DFT results

- MAX-phase Ta2GaC, tungsten substituting for tantalum, 1 in every 16 substituted: DFT (r2SCAN) a 3.107 angstrom, cell parameter along the c axis 13.50 angstrom, mean dopant-site bond length (CN = 3) 2.146 angstrom, volumetric strain based on volume per atom -0.386 %